[PET-OMAD-S (machine-learned potential)] GaAl4BAs6 (space group P3m1): volume = 21.3 Å³/atom
[DFT (PBEsol)] TiPt2S3Se3 (space group R3): theoretical smallest direct gap = 0.892 eV
[G0W0+BSE] NbVO5 (space group P4/nmm), uniaxial [001] strain of +2%: binding energy of the lowest direct exciton = 0.573 eV, refractive index at 589 nm with excitons = 2.358
[PET-OMat-S (machine-learned potential)] BaLa2Ir (space group R-3m), (0001) plane strained biaxially by -1%: volume = 40.6 Å³/atom